Calculated properties

| Compound | Space group | Case | Method | Cleaving energy [J/m2] |
|---|---|---|---|---|
| tantalum ditelluride (TaTe2) | P63/mmc | two-dimensional (2D) nanosheet, 3 layers thick | PBE+D3(BJ) | 0.71 |
| SnGeS4 | I41/a | two-dimensional (2D) nanosheet, 3 layers thick | PBE+D3(BJ) | 0.32 |
| SnPtS2Se2 | Pm | sheet, 1 layer | r²SCAN+rVV10 | 0.32 |
| TaSeS | R3m | sheet, 2 layers | PBE+D3(BJ) | 0.65 |
| ε-gallium selenide | - | two-dimensional (2D) nanosheet, 3 layers thick | PBE+D3(BJ) | 0.31 |
| Hf2TeSe3 | P-3m1 | sheet, 2 layers | PBE+D3(BJ) | 0.45 |
| TaReS4 | Pm | sheet, 2 layers | PBE+D3(BJ) | 0.57 |
| NbZrS2Te2 | P2/m | two-dimensional (2D) nanosheet, 2 layers thick | optB88-vdW | 0.45 |